YPtSn4 (Cmcm); DFT (r2SCAN); Sn 5p electron count per atom (filled states): 2.6; Sn 5p-band center vs. EF (occupied states): -3.44 eV
TiNi15Ge4 (P4/mmm); DFT (r2SCAN); Ti 3d electron count per atom (filled states): 2.9; Ti 3d-band center vs. EF (occupied states): -2.78 eV; Ni 3d electron count per atom (filled states): 8.9; Ni 3d-band center vs. EF (occupied states): -2.01 eV; Ge 4s electron count per atom (filled states): 1.5; Ge 4s-band center vs. EF (occupied states): -9.82 eV
SrCo3Pd4O12 (Im-3); r2SCAN+U; Co 3d electron count per atom (filled states): 7.1; Co 3d-band center vs. EF (occupied states): -3.95 eV; Pd 4d electron count per atom (filled states): 8.0; Pd 4d-band center vs. EF (occupied states): -4.23 eV; O 2p electron count per atom (filled states): 5.0; O 2p-band center vs. EF (occupied states): -4.27 eV
C5H22B11NSn (P-1); r2SCAN+rVV10; N 2p electron count per atom (filled states): 3.4; centroid of the occupied N 2p PDOS (E_VBM = 0): -5.63 eV; H 1s electron count per atom (filled states): 0.8; centroid of the occupied H 1s PDOS (E_VBM = 0): -3.65 eV; Sn 5s electron count per atom (filled states): 1.0; centroid of the occupied Sn 5s PDOS (E_VBM = 0): -6.51 eV
TaV2Te6 (C2/m); r2SCAN+rVV10; Te 5p electron count per atom (filled states): 4.3; Te 5p-band center vs. EF (occupied states): -2.74 eV
La4Fe3IrSi4 (P-4m2); DFT (r2SCAN); La 5d electron count per atom (filled states): 2.4; La 5d-band center vs. EF (occupied states): -2.08 eV; La 4f electron count per atom (filled states): 0.2; La 4f-band center vs. EF (occupied states): -1.76 eV; Fe 3d electron count per atom (filled states): 6.8; Fe 3d-band center vs. EF (occupied states): -2.12 eV
Sr2Rh3PtSn4 (P-4m2); DFT (r2SCAN); Sn 5p electron count per atom (filled states): 2.8; Sn 5p-band center vs. EF (occupied states): -3.10 eV
NiPd12Pt3 (P4/mmm); DFT (r2SCAN); Ni 3d electron count per atom (filled states): 8.6; Ni 3d-band center vs. EF (occupied states): -2.06 eV; Pd 4d electron count per atom (filled states): 9.2; Pd 4d-band center vs. EF (occupied states): -2.74 eV; Pt 5d electron count per atom (filled states): 9.0; Pt 5d-band center vs. EF (occupied states): -2.96 eV